First-principles data

rhombohedral Y3SnC [#166] by r²SCAN → a-axis lattice constant 6.911 angstrom, c 8.462 angstrom
tetragonal MgRh2Ni [#119], neutral Mg-on-Rh antisite defect (Mg_{Rh}) (site 1 of 2), pure-element reservoirs, 32-atom supercell by OFR2 (remark: doubtful: it includes the strain energy of another functional's geometry) → defect formation enthalpy ΔHf -0.31 eV